Formula & System & Theory & d$_{min}$(Ti_molecule–H_inhibitor) [Å] & Elevation of the precursor's Ti above the highest non-hydrogen atom of the undisturbed layer [Å] & Adsorbate net charge from Bader analysis [e] \\
\hline
clean Ru(0001) & tetrakis(dimethylamido)titanium adsorbed on a full inhibitor layer of bis(dimethylamino)dimethylsilane (bound by SiMe2(NMe2)2 → SiC6H17N2* + ½ H2; 1.9 per nm²), simulation cell cross-section 1.57 nm² & r2SCAN+rVV10 & 3.12 & 2.1 & 0.00 \\